Computed values

Within HSE06 on r²SCAN geometries, an In atom (bonded to 6 O; 2.42 Å from the defect) at interstitial H (charge +1; as a hydroxyl; nearest metals In at 2.4 Å, In at 2.6 Å, Ga at 2.8 Å, In at 2.8 Å and In at 3.0 Å) in amorphous In-Ga oxide (In:Ga = 3:1) (remark: such values missed their lab check, which had only other elements; a learned potential made the glass; includes a lasting rearrangement of the glass) is found to have a ¹¹⁵In C_Q of -175 MHz.

The band of the Si-O stretch of O bonded to Si and three W (mixed with the symmetric W-O stretch of O bonded to Si and three W; one mode per cell) at the reacting site after the step SiMe3(NMe2) → SiMe3* + NMe2* on W(110) covered by half a monolayer of O in 3-fold hollow sites with (2×1) periodicity (cell covering 1.1 square nanometres) was studied in r²SCAN+rVV10 (remark: the product may have lower forms), where its bond length averaged over the stretching bonds equals 1.719 Å, its longitudinal Cartesian force constant between the bonded atoms equals 12.6 eV/Å² and its contribution of the assigned motion to the band equals 61 %.

An S atom (in C2H5S; bonded to C, and to Hf of the surface) of reacted EtSH (split into C2H5S (on Hf) and H (on O)) on bare, unpassivated amorphous HfO₂ (adsorbed at an areal density of 0.84/nm²) was studied in r²SCAN+rVV10 (remark: one small patch, and a learned potential made the glass; other products may be lower), where its bonded S–C distance equals 1.84 Å, its S–Hf bond length to the surface equals 2.46 Å and its z coordinate relative to the highest non-hydrogen atom of the slab without adsorbate equals 0.7 Å.

the reaction SiI* → I* + Si* on Si/Ti-terminated Ti5Si3(0001) was studied in RPBE//rev-vdW-DF2 (remark: the program warned about an electronic state; the saddle is mainly another motion than the bond's breaking), where its activation energy (Ea) relative to the adsorbed reactant state equals 0.62 eV.

Pd in place of one Si atom 6.1 Å below the Si-terminated CoSi2(111) surface was studied in r²SCAN+rVV10 on rescaled rev-vdW-DF2 geometries (remark: the same calculation in rev-vdW-DF2 missed its lab check on pure metals; the thin clean slab is slightly more stable with its upper planes slid), where its ΔE_sub (Pd from Pd(s), Si to Si(s)) equals 1.03 eV.

the reaction Ir(CH2CHCH2)(CO)3(g) + 7 H2O2(g) → Ir(s) + 3 CO2(g) + 3 CO(g) + 3/2 H2(g) + 8 H2O(g) was studied in optB88-vdW//rev-vdW-DF2 (remark: this method missed its lab check, putting depositions too far uphill), where its reaction energy from total electronic energies equals -19.64 eV, its ΔrG at 200 °C, pi = 1 bar for every gas equals -24.87 eV, its ΔrG at 300 °C, pi = 1 bar for every gas equals -25.85 eV and its ΔrG at 400 °C, pi = 1 bar for every gas equals -26.80 eV.

Within r²SCAN molecular dynamics, one impact of a neutral 35 eV Ar atom on bare (111) face of Cu (normal incidence, impact parameters 0.71 and 1.90 Å to two top-layer Cu atoms, slab at 0 K, depth measured from the topmost host atom, positive inward) (remark: one trajectory, not a mean) is found to have a rise in potential energy 536.9 fs into the simulation of 6.79 eV.

Within TASK on r²SCAN+rVV10 geometries, (0001)-oriented wurtzite Al₀.₆₇Sc₀.₃₃N between shorted (110)-oriented tungsten electrodes (8 cation planes thick, ordered alloy with zigzag chains of the rarer cation, bcc W strained to fit the film, abrupt single-domain model, with 1/3 N added for each outermost cation at its top interface, polarized toward the top interface) (remark: not checked against measurements) is found to have a change in the top electron barrier on going from the stoichiometric to the off-stoichiometric interface of 0.11 eV.